Computed values

With HSEsol, we obtain for Mn2Co4In3Ga3 in I4/mmm (remark: doubtful) an energy relative to the composition-weighted average of MnCo$_2$Ga$_3$ and MnCo$_2$In$_3$ in their P4/mmm forms of 45.38 meV per atom.